{"formula": "cubic perovskite potassium magnesium trifluoride", "xc": "LDA", "CBM effective mass [mₑ]": 0.49}
{"formula": "orthorhombic ordered Ba0.5Sr0.5ZrO3", "sg": "Pmn2_1", "xc": "PBE", "CBM effective mass [mₑ]": 0.63}